First-principles data

At the r2SCAN level, gadolinium thiophosphate (GdPS4) (space group I4_1/acd, tetragonal) (600 K) shows a lattice thermal conductivity of 1.0 W/m·K, a kL (no isotope scattering) of 1.0 W/m·K, a κph with boundary scattering for 100 nm grains of 0.77 W/m·K, a phononic thermal diffusivity of 0.59 mm²/s, an isochoric volumetric heat capacity of 1.70 MJ/(m³ K) and a specific-heat-weighted anharmonic phonon linewidth in percent of frequency of 5.9.
At the r2SCAN level, SrCu2O2 (space group I4_1/amd, tetragonal) (300 K) shows a lattice thermal conductivity of 2.6 W/m·K, a kL (no isotope scattering) of 2.6 W/m·K, a κph with boundary scattering for 100 nm grains of 2.0 W/m·K, a phononic thermal diffusivity of 1.1 mm²/s, an isochoric volumetric heat capacity of 2.42 MJ/(m³ K) and a specific-heat-weighted anharmonic phonon linewidth in percent of frequency of 5.7.